Calculated properties

When Au₂Ga₂SrZr (space group Imm2) (pressure: 0.5 GPa) is calculated with GGA-PBE, the calculated E_gap is 0.00 eV.
When V6PtPd (space group P4/mmm) (-0.5% biaxial strain in the (001) plane) is calculated with GGA-PBE, the calculated E_gap is 0.00 eV.
We ran LDA on Hf₂N₅Ti₃ (space group Immm) and found that its calculated E_gap is 0.00 eV.
When Bi₂CdTi (space group R3m) is calculated with PET-OMAD-S (machine-learned potential) (remark: without LO-TO splitting), the highest phonon wavenumber at q = 0 (without LO–TO splitting) is 183 cm-1.